* amorphous Al$_{2}$O$_{3}$ surface at a coverage of 7.2 OH per nm², surface Al atom (bonded to 5 O, and to N of the adsorbate; 1.9 Å below the adsorbate-free surface's top heavy atom) beside intact adsorbed tBuNH2, at a coverage of 0.90/nm²: PBEsol ΔSCF on r2SCAN+rVV10 geometries (remark: one small patch, and a learned potential made the glass; the surface is metastable, as it has a lower form; its calibration, in a metal, may not carry over) core-level Al 2p3/2 binding energy (from the vacuum level of the adsorbate-free surface, calibrated to one measured line) 79.53 eV
* am-InGaZnO$_{4}$, O atom (neighbours Ga at 1.88 Å (which has 4 O), Zn at 2.02 Å (3 O), Zn at 2.06 Å (5 O), In at 2.34 Å (3 O); 2.62 Å from the defect) at an O vacancy (charge 0; the missing O was bonded to 1 In, 1 Ga and 1 Zn; nearest metals In at 1.6 Å, Ga at 1.6 Å, Zn at 2.7 Å, Zn at 3.1 Å and Ga at 3.4 Å): r2SCAN with half a core hole (remark: such values missed their lab check; a learned potential made the glass) shift of the onset of the O K-edge absorption (relative to the same atom without the defect) 0.28 eV, shift of the centroid of the O K-edge absorption (relative to the same atom without the defect) -0.30 eV
* otherwise clean 2×1-reconstructed Ge(001) with the first atom's dimer partner replaced by one Sn atom, reaction Cl* + H* → HCl(g) (recombinative desorption) at neighbouring atoms of two dimers in one row (Ge-Cl and Ge-H), 2.56 nm² simulation cell: transition-state theory on RPBE//r2SCAN+rVV10 (remark: r2SCAN+rVV10 missed its lab check on barriers; the products lie above the transition state) log10 of the rate constant of crossing the barrier in s⁻¹ (300 °C) 2.7, log10 of the rate constant of crossing the barrier in s⁻¹ (400 °C) 4.2, log10 of the rate constant of crossing the barrier in s⁻¹ (500 °C) 5.3
* Ru(0001) (clean surface), reaction RuO4 → RuO3* + O* at a full inhibitor layer of hexanethiol (bound by HexSH → C6H13S* + ½ H2; 5.7 per nm²), 1.57 nm² periodic slab model: r2SCAN+rVV10 (remark: not checked against measurements; other bonds change too; the inhibitors move aside, over an unknown barrier; the top may be a constrained point on the way into the layer) transition-state energy (relative to the separated reactants) -0.21 eV, shift of the transition-state energy by the inhibitor (inhibited less uninhibited surface, each at its best site) 5.05 eV
* copper (Cu) (Fm-3m, no. 225), Mg_Cu–Cl_Cu defect pair, 108-site supercell, pair separation 3.57 Å, lattice-site separation 3.57 Å, 4 common host neighbors: r²SCAN change in the relaxation volume on pairing 0.9 Å³, largest displacement of a host atom 0.12 Å, Bader charge of Mg 1.52 e, shortest Mg-Cu distance 2.57 Å, displacement of Mg off the lattice site 0.03 Å, Bader charge of Cl -0.61 e
* ZrSi (Cmcm), 0.2 at.% excess Zr: PBEsol + transition-state theory with r2SCAN vibrations (remark: the same calculation in r2SCAN missed its lab check on diffusion in compounds; a lower path may exist) Arrhenius activation energy at 300 °C of the net-transport (not tracer) diffusivity of Si (along a) 4.08 eV, log10 of the net-transport (not tracer) diffusivity of Si in cm²/s at 100 °C (along a) -57.1, log10 of the net-transport (not tracer) diffusivity of Si in cm²/s at 300 °C (along a) -37.9, log10 of the net-transport (not tracer) diffusivity of Si in cm²/s at 400 °C (along a) -32.5
* silicon in the core of the Σ = 19 (116)[1-10] symmetric tilt CSL boundary in bcc molybdenum, replacing Mo, 1.63 solute atoms per nm²: PBEsol + Landauer transport (remark: the same calculation in r2SCAN missed its lab check on pure metals' clean boundaries; may not be converged) specific resistance added to the clean boundary's 0.040 fΩ m², specific resistance 0.860 fΩ m², mean electron reflection probability 52.2 %, Landauer conductance per area 0.6074 ×10¹⁵ S/m²
* monoclinic (P21/c) ZrO2 with Gd on 6.25% of the cation sites and compensating vacancies on 1.56% of the O sites, clamped to the polar phase's (001) plane at -1% biaxial strain, in its own lowest orientation, one quasi-random Zr30Gd2O63 cell: LDA (remark: not checked against measurements) mean static permittivity (at fixed strain) 18.6, static permittivity normal to the film (at fixed strain, with its long axis along the film's normal and its twofold axis in the film's plane) 15.9, mean optical permittivity 5.23, lowest principal static permittivity (at fixed strain) 15.8, middle principal static permittivity (at fixed strain) 19.4, highest principal static permittivity (at fixed strain) 20.6
* β-gallium(III) oxide, C at the Ga position (C$_{Ga}$), Wyckoff position 4i, 4-fold coordinated by O, average bond length 1.85 Å: r2SCAN with HSE06 band edges (remark: this method missed its lab check) highest stable charge 1 e, lowest stable charge 0.00 e
* OH-terminated m-HfO$_{2}$(-111) (terminal OH: 2.3 nm⁻², bridging OH: 2.3 nm⁻²), Si atom (bonded to C and 3 Cl, and to O of the surface) of intact adsorbed Si(nPr)Cl3, at a coverage of 0.76/nm²: PBEsol ΔSCF on r2SCAN+rVV10 geometries (remark: not checked against measurements; at best metastable, as a reacted form is lower) core-level Si 2p3/2 binding-energy shift (relative to Si bonded to C and 3 Cl in gaseous Si(nPr)Cl3) -0.97 eV
* dissociation of adsorbed CH$_{2}$CHCHCH into CHCHCHCH* and H* on Si-terminated C54 TiSi$_{2}$(111): harmonic transition-state theory on r2SCAN+rVV10//rev-vdW-DF2 (remark: the same calculation in rev-vdW-DF2 missed its lab check on barriers; the surface itself rearranges) log10 of the forward rate constant in s⁻¹ (200 °C) 2.9, log10 of the forward rate constant in s⁻¹ (300 °C) 4.7, log10 of the forward rate constant in s⁻¹ (400 °C) 6.0, log10 of the backward rate constant in s⁻¹ (300 °C, per site at unit coverages) 5.1
* Ni(CH$_{2}$CHCH)_ads → Ni_ads + CH$_{2}$CHCH_ads on Ni/Si-terminated NiSi(111): r2SCAN+rVV10//rev-vdW-DF2 (remark: this method puts whole depositions too far uphill) reaction energy (each species adsorbed separately) -0.13 eV